Simulation summary

Formula  Case  Functional  Remark  Emission width at 0 K (hole capture at charge -2) [eV]
m-HfO2  Sn at the Hf position (SnHf), M_tot = 1 μ_B at q = -1, M_tot = 0 μ_B at q = -2  HISS  one charge is never the lowest (negative U); the host also self-traps holes; such values missed their lab check  0.60